DFT results

amorphous InGaZnO4 cooled from the melt at 270 K/ps, O atom (bonded to 2 In and 1 Ga; 3.20 Å from the defect) at interstitial H (charge +1; as a hydroxyl; nearest metals Ga at 2.4 Å, Ga at 2.6 Å, In at 2.7 Å, In at 2.8 Å and Ga at 2.9 Å) | HSE06 on r2SCAN geometries (remark: such values missed their lab check; a learned potential made the glass; the sign means little, as η is near 1) | ¹⁷O NMR quadrupolar coupling parameter C_Q 4.69 MHz